Computed values

interstitial H near the interface of monoclinic HfO2(001) on amorphous SiO2, 4.7 Å into the monoclinic HfO2 from interface 1, bonded to 1 O at charge +1, bonded to 3 Hf at charge -1
functional: r²SCAN
remark: one site in one model; the same calculation in HSE06 missed its lab check
thermodynamic transition level ε(+1/-1) referenced to the valence band maximum of monoclinic HfO2: 3.23 eV